Calculated properties

| compound | space group | theory | remark | enthalpy of formation [eV atom⁻¹] |
|---|---|---|---|---|
| FeNi2Se4 | C2/m | r2SCAN | doubtful | -0.3 |
| C1 Ga3 N3 Sn1 | #6 | PBEsol | - | -0.2 |
| HfRhCuAl | F-43m | PBEsol | - | -0.6 |
| Sc4Ir2Pt | R-3m | PBEsol | - | -1.0 |
| LiAgHgSiSe3Te | P1 | WC | doubtful: it includes the strain energy of another functional's geometry | -0.4 |
| Br1 Ca1 Cl5 Li2 Mg1 | #1 | PBEsol | - | -2.0 |
| intermetallic Ti$_{2}$Rh | #139 | r2SCAN | - | -0.7 |
| Nb6PtAl | Pm-3 | PET-MAD-S 1.6 (machine-learned potential) | - | -0.3 |
| tin aluminum niobium oxide Sn$_{2}$AlNbO$_{6}$ | #25 | MACE-MPA-0 (machine-learned potential) | - | -2.2 |
| barium zirconium tin oxide Ba$_{2}$ZrSnO$_{6}$ | #225 | LDA | - | -3.2 |
| Ge1 Si1 Sn2 | #5 | PBEsol+SOC | doubtful: it includes the strain energy of another functional's geometry | 0.1 |
| Al1 As1 Bi1 In1 | #115 | PBEsol | - | -0.1 |
| intermetallic Rh$_{4}$Ni | #87 | HSE06 | - | 0.1 |
| Hf2GaAs3 | P-4m2 | LDA | doubtful: it includes the strain energy of another functional's geometry | -0.8 |
| sodium magnesium mercury fluoride Na$_{2}$MgHgF$_{6}$ | #146 | PBEsol | - | -2.6 |
| SnGe2Te6 | C2/c | r2SCAN | - | 0.0 |
| TaWCN | P-6m2 | TPSS | - | -0.6 |
| Zn2CdHgS3Se | Amm2 | LDA | doubtful: it includes the strain energy of another functional's geometry | -0.6 |
| hafnium zirconium niobium nitride HfZrNbN$_{3}$ | #187 | optB86b-vdW | doubtful: it includes the strain energy of another functional's geometry | -1.7 |
| As2 Ga3 In1 N2 | #160 | HSE06 | doubtful: it includes the strain energy of another functional's geometry | 0.1 |
| Ti3AlC | Pm-3m | N12 | - | -0.6 |
| Cd3 Hg1 S1 Se2 Te1 | #8 | LAK | doubtful: it includes the strain energy of another functional's geometry | -0.6 |
| intermetallic La$_{2}$ScAu | #99 | HSE06 | doubtful: it relaxed to a cell whose proportions differ from the given one's by over 8% | -0.4 |
| MgTiPtPd | F-43m | SOGGA11 | - | -0.8 |